DFT results

Q: What does revTPSS give for hexagonal ZrAuSn (space group P63/mmc) (remark: doubtful: it includes the strain energy of another functional's geometry)?
A: The energy relative to the Pnma structure is 12.82 meV/atom.